When the Sr2Zn4InGe3(001) surface [P-4m2] (half a layer of Zn termination above Sr and, on the other side, half a layer of Zn termination above InGe) is calculated with r²SCAN, the mean surface energy is 0.95 J/m² and the mean tensile surface stress averaged over directions is 1.1 N/m.
We ran r²SCAN on the Co5Sn7(100) surface [I4mm] (2 Sn termination above Co and, on the other side, Co3Sn3 termination above 2 Sn) and found that its mean surface energy is 0.98 J/m² and its mean tensile surface stress averaged over directions is 1.3 N/m.
We ran r²SCAN on the Ca3Ir4Ge4(110) surface [I-43m] (Ir termination above Ge and, on the other side, CaIr2Ge2 termination above Ir) and found that its mean surface energy is 1.32 J/m² and its mean tensile surface stress averaged over directions is 0.7 N/m.
When the Al2GeTe(101) surface [I-42d] (half a layer of Te termination above Al) is calculated with r²SCAN+rVV10, the mean surface energy is 0.95 J/m² and the mean tensile surface stress averaged over directions is 0.4 N/m.
We ran r²SCAN on the Ba2PtO3(110) surface [Immm] (Ba2PtO2 termination above O and, on the other side, O termination above Ba2PtO2) and found that its mean surface energy is 0.72 J/m² and its mean tensile surface stress averaged over directions is 1.0 N/m.
We ran r²SCAN on the (100) surface of Y4Ag3Au [P4/mmm] (ending in Ag2Au (out of Ag3Au) over 4 Y and, on the other side, ending in Ag (out of Ag3Au) over 4 Y) and found that its mean surface energy is 1.33 J/m² and its mean tensile surface stress averaged over directions is 0.6 N/m.
When the (001) surface of Mn3Co4Ga [I4/mmm] (ending in 2 Co over 2 Mn and, on the other side, ending in MnGa over 2 Co) is calculated with r²SCAN, the mean surface energy is 1.98 J/m² and the mean tensile surface stress averaged over directions is 2.1 N/m.
When the Ba3Mg2As4(100) surface [C2/m] (half a layer of Ba termination above Mg and, on the other side, half a layer of Ba termination above As) is calculated with r²SCAN+rVV10, the mean surface energy is 0.82 J/m² and the mean tensile surface stress averaged over directions is 0.2 N/m.
We ran r²SCAN on the BaAg5(0001) surface [P6/mmm] (BaAg2 termination above 3 Ag and, on the other side, 3 Ag termination above BaAg2) and found that its mean surface energy is 0.78 J/m² and its mean tensile surface stress averaged over directions is 0.8 N/m.
When the Mn2CoSn(011) surface [Imm2] (Mn termination above Co and, on the other side, Mn termination above Sn) is calculated with r²SCAN, the mean surface energy is 1.35 J/m² and the mean tensile surface stress averaged over directions is 1.7 N/m.
When the BaMgCoF6(111) surface [C2/c] (F termination above Ba and, on the other side, F termination above Co and F) is calculated with r²SCAN+U, the mean surface energy is 0.61 J/m², the empty surface states below conduction bottom is 0.57 eV and the mean tensile surface stress averaged over directions is 0.1 N/m.
When the PbNb3S6(10-11) surface [P6_3/mcm] (S termination above Pb and, on the other side, Nb termination above S, S, Nb, S and S) is calculated with r²SCAN, the mean surface energy is 1.14 J/m² and the mean tensile surface stress averaged over directions is 0.4 N/m.